DFT results

[PBE+U] Eu2YCo13C2 (P6/mmm): largest atomic spin magnetic moment = 6.690 μB
[r2SCAN] KTl₂CrO₃ (No. 62): largest atomic spin magnetic moment = 2.800 μB